Computed values

Task: estimate the HSE12s result for Ti4SbN2S (P-6m2, #187).
Answer: near-Fermi-level density of states (DOS, window half-width ≈ 0.2 eV) 0.352 states/eV per atom